First-principles data

rev-vdW-DF2//r²SCAN+rVV10 gives the etch step (*O)3SiF + HF(g) → (*O)2SiF2 + *OH (HF breaking the Si-O back bond, with a neighbouring group of the surface as the proton's relay) on α-quartz SiO2 (10-10) slab, vicinal silanol coverage 7.6 nm⁻² (A_cell = 1.31 nm²) (remark: r2SCAN+rVV10 missed its lab check on barriers) a barrier height ΔE‡ above the adsorbed pre-reaction complex of 1.70 eV, a ΔE‡ measured from the separated reactants of 1.05 eV and a reverse barrier of 1.39 eV. HSE06-D3(BJ)//r²SCAN+rVV10 predicts that the etch step (*N)SiF3 + HF(g) + HF(g) → *NH + HF(g) + SiF4(g) (HF breaking the last Si-N back bond, with a second HF as the proton's relay; once the site has reacted with 2 HF) on amorphous Si3N4 substrate covered with NH2 at 4.3 per nm² and NH at 4.3 per nm² (at the Si atom initially coordinated to three F at 1.57, 1.58 and 1.59 Å and one N at 1.68 Å, breaking the 1.68 Å bond, 1.16 nm² supercell) (remark: r2SCAN+rVV10 missed its lab check on barriers; a barrierless path may exist; a higher saddle may lie on the way; a proton is already shared or passed in the adsorbed state; its edge-sharing tetrahedra may be unusually reactive; one patch of a glass that a learned potential made; one site of one small amorphous model; the reference surface relaxed to a lower form; the saddle covers only a later part of the step; the surface is metastable, as it has a lower form) has a barrier height ΔE‡ above the adsorbed pre-reaction complex of 1.17 eV. HSE06-D3(BJ)//r²SCAN+rVV10 predicts that the etch step (*Ge)SiI3 → *GeI + SiI2(g) (SiI2 leaving) on H-terminated Ge(111) (one H per surface Ge atom) (A_cell = 1.25 nm²) (remark: r2SCAN+rVV10 missed its lab check on barriers) has an E_act of 1.48 eV, a backward activation energy Ea,b (adsorbed products as reference) of 0.37 eV and an effective activation energy Ea,eff (largest rise from any state to any subsequent state, desorption included) of 2.08 eV. rev-vdW-DF2//r²SCAN+rVV10 gives the ligand transfer F* + SiCl4 → Cl* + SiFCl3, which hands Cl to a top Al atom (originally bonded to 2 O and 2 F; already with 1 Cl in place of as many F) on fluorinated α-Al2O3(0001), with 10.2 F per nm² (1.37 nm² cell) (remark: r2SCAN+rVV10 missed its lab check on barriers; a lower path may exist; the starting surface has a lower form) a barrier height measured from the adsorbed state of 1.67 eV, an energy of the TS referenced to the separated reactants of 1.42 eV and a transition-state energy relative to the adsorbed products of 0.86 eV.